1. NHCHCHNH* on Al/Ni-terminated NiAl(110): detailed balance with unit sticking on optB88-vdW//rev-vdW-DF2 (remark: the same calculation in rev-vdW-DF2 missed its lab check on binding energies) log10(k_d/s⁻¹) for desorption at 200 °C -4.1, log10(k_d/s⁻¹) for desorption at 300 °C -0.1, log10(k_d/s⁻¹) for desorption at 400 °C 2.7
2. CO₂/Mo(111): detailed balance with unit sticking on optB88-vdW//rev-vdW-DF2 (remark: the same calculation in rev-vdW-DF2 missed its lab check on binding energies) log10(k_d/s⁻¹) for desorption at 200 °C -5.2, log10(k_d/s⁻¹) for desorption at 300 °C -1.5, log10(k_d/s⁻¹) for desorption at 400 °C 1.1
3. SiCl₂(ads) on Si-terminated TiSi₂(111), C54 phase: detailed balance with unit sticking on r2SCAN+rVV10//rev-vdW-DF2 (remark: the same calculation in rev-vdW-DF2 missed its lab check on binding energies) log10(k_d/s⁻¹) for desorption at 200 °C -6.0, log10(k_d/s⁻¹) for desorption at 300 °C -2.1, log10(k_d/s⁻¹) for desorption at 400 °C 0.7
4. PH₃ adsorption on Si-terminated MnP-type RhSi(011), axes ordered b < a < c: detailed balance with unit sticking on RPBE//rev-vdW-DF2 (remark: the same calculation in rev-vdW-DF2 missed its lab check on binding energies) log10(k_d/s⁻¹) for desorption at 200 °C 11.2, log10(k_d/s⁻¹) for desorption at 300 °C 12.0, log10(k_d/s⁻¹) for desorption at 400 °C 12.5
5. SiBr4 adsorbed on Si-terminated ZrSi2(021) (axes c < a < b): detailed balance with unit sticking on rev-vdW-DF2 (remark: this method missed its lab check on binding energies) log10(k_d/s⁻¹) for desorption at 200 °C 11.9, log10(k_d/s⁻¹) for desorption at 300 °C 12.7, log10(k_d/s⁻¹) for desorption at 400 °C 13.1
6. cyclo[C(CH2CH3)CH2CH2CH2CH] adsorbed on Ni/Si-terminated NiSi(010) (axes b < a < c): detailed balance with unit sticking on rev-vdW-DF2 (remark: this method missed its lab check on binding energies) log10(k_d/s⁻¹) for desorption at 200 °C -1.3, log10(k_d/s⁻¹) for desorption at 300 °C 2.2, log10(k_d/s⁻¹) for desorption at 400 °C 4.6
7. CH₃/Ir(211): detailed balance with unit sticking on r2SCAN+rVV10//rev-vdW-DF2 (remark: the same calculation in rev-vdW-DF2 missed its lab check on binding energies) log10(k_d/s⁻¹) for desorption at 200 °C -11.8, log10(k_d/s⁻¹) for desorption at 300 °C -6.9, log10(k_d/s⁻¹) for desorption at 400 °C -3.5
8. surface-bound I atom on Si-terminated Mo₃Si(110): detailed balance with unit sticking on RPBE//rev-vdW-DF2 (remark: the same calculation in rev-vdW-DF2 missed its lab check on binding energies) log10(k_d/s⁻¹) for desorption at 200 °C -7.3, log10(k_d/s⁻¹) for desorption at 300 °C -3.6, log10(k_d/s⁻¹) for desorption at 400 °C -1.0
9. Ni(dmap)2 adsorbed on Si-terminated NiSi2(111), dmap: 1-dimethylamino-2-propoxide: detailed balance with unit sticking on rev-vdW-DF2 (remark: this method missed its lab check on binding energies) log10(k_d/s⁻¹) for desorption at 200 °C 3.5, log10(k_d/s⁻¹) for desorption at 300 °C 6.0, log10(k_d/s⁻¹) for desorption at 400 °C 7.8
10. MoO₂Cl(ads) on the mixed Mo–Si termination of tetragonal MoSi₂(110): detailed balance with unit sticking on r2SCAN+rVV10//rev-vdW-DF2 (remark: the same calculation in rev-vdW-DF2 missed its lab check on binding energies) log10(k_d/s⁻¹) for desorption at 200 °C -29.3, log10(k_d/s⁻¹) for desorption at 300 °C -21.0, log10(k_d/s⁻¹) for desorption at 400 °C -15.2
11. CH₂CHOH/W(110): detailed balance with unit sticking on optB88-vdW//rev-vdW-DF2 (remark: the same calculation in rev-vdW-DF2 missed its lab check on binding energies) log10(k_d/s⁻¹) for desorption at 200 °C -1.8, log10(k_d/s⁻¹) for desorption at 300 °C 1.7, log10(k_d/s⁻¹) for desorption at 400 °C 4.1
12. PF3 adsorbed on Co(0001): detailed balance with unit sticking on r2SCAN+rVV10//rev-vdW-DF2 (remark: the same calculation in rev-vdW-DF2 missed its lab check on binding energies) log10(k_d/s⁻¹) for desorption at 200 °C -1.5, log10(k_d/s⁻¹) for desorption at 300 °C 1.6, log10(k_d/s⁻¹) for desorption at 400 °C 3.8